crystal, symmetry, system, functional, remark, result
ordered Ge0.5Si2.5C, Amm2, at 1.5 GPa, HSE, without LO-TO splitting, maximum zone-center phonon frequency (no LO-TO splitting) 662 cm⁻¹
CsSnTeS2, P1, -, PET-OMat-S (machine-learned potential), -, "Voigt–Reuss–Hill shear modulus 5.24 GPa; VRH Young's modulus 13.64 GPa; frequency of the highest optical mode at Γ in the computed cell 424.7 cm⁻¹; ΔH_mix relative to CsSnS3 (P-1) and CsSnTe3 (P-1) 39.85 meV atom⁻¹; νH 0.302; speed of sound (longitudinal, polycrystalline) 2.211 km s⁻¹"
Ta5Ru, Cmmm, -, GGA-PBEsol, -, "D(E) averaged from about 0.2 eV below to about 0.2 eV above EF 0.783 states/eV per atom; Voigt–Reuss–Hill shear modulus 75.80 GPa; VRH Young's modulus 204.8 GPa; νH 0.351; speed of sound (longitudinal, polycrystalline) 4.469 km s⁻¹; S-wave velocity of the polycrystalline material 2.139 km s⁻¹"
CuNiIn3, P3m1, -, TM, -, cell volume per atom 18 Å³ per atom